{"compound": "TiWSi4", "space_group": "C2/m", "method": "optPBE-vdW", "density of states within about 0.4 eV of the Fermi level [states/eV per atom]": 0.433}
{"compound": "Li2CsH3O3", "space_group": "P2_1/m, #11", "system": "P substitutional on O (P_{O}) (site 2 of 3), 8.33% P-doped", "method": "GW (G0W0@r2SCAN)", "calculated gap between filled and empty levels [eV]": 3.158}
{"compound": "(11-20)-oriented PtCsF6 surface", "space_group": "R-3m, #166", "system": "slab thickness = 8.0 Å", "method": "HSEsol+SOC", "density of states within about 0.2 eV of the Fermi level [states/eV per atom]": 0.695}
{"compound": "AlGeO3", "space_group": "P-31m, #162", "method": "PBEsol", "bulk modulus [GPa]": 136}
{"compound": "(001)-oriented Cd3O2Cl2 surface", "space_group": "P2_1/c, #14", "system": "slab thickness = 8.9 Å", "method": "PET-MAD-S 1.6 (machine-learned potential)", "surface energy [J/m2]": 0.67}
{"compound": "(11-20)-oriented Y5N surface", "space_group": "R-3m, #166", "system": "slab thickness = 3.5 Å", "method": "r2SCAN", "surface energy [J/m2]": 1.13}
{"compound": "TiHfSc3N4", "space_group": "C2/m, #12", "method": "HSE06", "calculated band gap [eV]": 0.00}
{"compound": "InMnGaF6", "space_group": "P312", "system": "(11-20) surface, 5.4 Å film", "method": "HISS", "net magnetic moment [μB/atom]": 0.56}
{"compound": "Sn3Si4C3", "space_group": "P1, #1", "system": "neutral vacancy on the C sublattice (V_{C}) (site 3 of 3), 30-atom cell, chemical potentials of the pure elements", "method": "PET-OMAD-S (machine-learned potential)", "remark": "doubtful: the cell isn't fully relaxed", "formation energy [eV]": -2.20}
{"compound": "(100)-oriented MnIn2TeO8 surface", "space_group": "Cmmm, #65", "system": "slab thickness = 9.9 Å", "method": "r2SCAN+rVV10", "work function [eV]": 7.11}
{"compound": "(11-20)-oriented Cr3N surface", "space_group": "P6_322, #182", "system": "slab thickness = 11.5 Å", "method": "mBEEF", "density of states within about 0.2 eV of the Fermi level [states/eV per atom]": 0.905}
{"compound": "Nb4W3Mo2", "space_group": "P-3m1", "system": "(10-10) surface, 7.8 Å film", "method": "r2SCAN+SOC", "calculated band gap [eV]": 0.00}
{"compound": "AuGaS2", "space_group": "Cc", "system": "(010) surface, 4.2 Å film", "method": "rev-vdW-DF2", "ionization energy [eV]": 5.73}
{"compound": "Pd2PtSc", "space_group": "P4/mmm, #123", "system": "neutral vacancy on the Pt sublattice (V_{Pt}), supercell of 32 atoms", "method": "BEEF-vdW", "density of states within about 0.4 eV of the Fermi level [states/eV per atom]": 0.642}
{"compound": "Ni3Rh3Nb2", "space_group": "Pmmm, #47", "method": "r2SCAN", "lattice constant a [Å]": 3.792, "lattice constant b [Å]": 3.803, "lattice constant c [Å]": 7.391}
{"compound": "HfTi2MoN4", "space_group": "P-3m1", "system": "neutral Hf-on-Ti antisite, 32-atom cell, from the pure elements", "method": "PBEsol", "formation energy [eV]": 0.54}
{"compound": "Zn2Ti3Hf5", "space_group": "Amm2, #38", "method": "PET-MAD-S 1.6 (machine-learned potential)", "shear modulus (Hill average) [GPa]": 31.44, "Young's modulus (Hill average) [GPa]": 85.02, "highest zone-centre vibration of the computed cell [cm⁻¹]": 215.2, "energy of mixing from Ti4Zn and Hf4Zn in the I4/mmm structure [meV/atom]": 32.54, "Poisson's ratio (Hill average)": 0.352, "longitudinal speed of sound in a polycrystal [km/s]": 3.696}
{"compound": "ZrCu2S3", "space_group": "P2_1/m, #11", "system": "isolated sheet, 1 monolayer", "method": "HSE06+D3", "calculated band gap [eV]": 1.60}
{"compound": "Al3Ga2As4Sb", "space_group": "Imm2, #44", "method": "r2SCAN", "lattice constant a [Å]": 4.085, "lattice constant b [Å]": 4.087, "lattice constant c [Å]": 28.79}
{"compound": "SnHfGe2O8", "space_group": "Pm, #6", "system": "S substitutional on O (S_{O}) (site 6 of 8), 1/32 substitution", "method": "r2SCAN", "lattice constant a [Å]": 4.645, "lattice constant b [Å]": 3.079, "lattice constant c [Å]": 9.291, "mean distance from the doped site to its 3 nearest neighbours [Å]": 2.268, "change in volume per atom [%]": 2.557}
{"compound": "InBiS3", "space_group": "Pnma, #62", "method": "PET-MAD-S 1.6 (machine-learned potential)", "volume [Å³/atom]": 24.6}
{"compound": "TlBr2I", "space_group": "P63/mmc", "system": "Cl substituting for I, 1 in 8", "method": "PBEsol", "substitution energy [eV]": 0.37}
{"compound": "MoW3S2Se6", "space_group": "P3m1, #156", "method": "optB88-vdW", "calculated widest gap near the Fermi level [eV]": 0.466, "calculated gap between filled and empty levels [eV]": 0.466}
{"compound": "ZnMg4Sr", "space_group": "Pmma, #51", "system": "neutral antisite Mg on the Sr sublattice (Mg_{Sr}), 48-atom cell, chemical potentials of the pure elements", "method": "BEEF-vdW", "remark": "doubtful: it includes the strain energy of another functional's geometry", "formation energy [eV]": 0.96}